Computed values

* CuPd3Pt12 (P4/mmm): DFT-r2SCAN net spin moment 0.11 μB per atom
* InS5Sr2Zr (Cmc2_1): DFT-r2SCAN net spin moment 0.00 μB per atom
* Fe2Si (Cmcm): DFT-r2SCAN net spin moment 1.52 μB per atom
* Bi2LaRh (P4/nmm): r²SCAN+rVV10 net spin moment 0.11 μB per atom